Computed values

Compound; System; Theory; Remark; Sb 3d5/2 binding energy (referenced to the vacuum level of the adsorbate-free surface, calibrated to one measured line) [eV]
α-cristobalite SiO2(101) with 4.9 single silanols per nm²; "Sb atom (in C5H14OSbSeSi; bonded to O and Se, and to O of the surface) of the adsorbed product of the step O-Sb(OEt)2* + Se(SiMe3)2 → O-Sb(OEt)(Se(SiMe3))* + SiMe3(OEt) (earlier: Sb(OEt)3 binds at O-H and loses OEt as EtOH), coverage 0.61 per nm²"; HSE06 ΔSCF on r2SCAN+rVV10 geometries; "its lab check passed, but had no case like this; its calibration, in a metal, may not carry over; the product may have lower forms; less sure, as electrons probably drifted into a level that the hole pulls down"; 535.99